Computed values

At the PBEsol ΔSCF on HSE06 geometries level, a Si atom (bonded to 4 O at 1.60 to 1.62 Å; 5.6 Å into the amorphous SiO2 from the interface) (the higher in binding energy of 2 such) in a stack of SiO2 on Si(001) (remark: atoms' shifts narrowly missed their lab check; one small model of the interface; the frozen core made Si's shifts 12% too large in test molecules; includes this model's interface dipole) shows a Si 2p BE shift (reference: mean Si⁰ peak position inside the Si layer) of 3.83 eV, an initial-state contribution to the Si 2p core-level shift relative to the mean line inside the Si of 1.44 eV and a final-state term of ΔEB(Si 2p) relative to the mean line in the Si interior of 2.39 eV.